Calculated properties

1. GeO₈Si₃ [C2/m], (100) in-plane biaxial strain of -0.75%: HSE06@PBE calculated VBM–CBM gap 6.08 eV